Simulation summary

DFT-PBEsol run on Ti2TaNbCo4Al4 [Cm], +3% biaxial strain in the (001) plane finished: average DOS within approximately ±0.4 eV of the Fermi level = 0.825 states/eV per atom, strain energy Es = 19.12 meV per atom, average in-plane stress (σxx + σyy)/2 (tensile > 0) = 7.198 GPa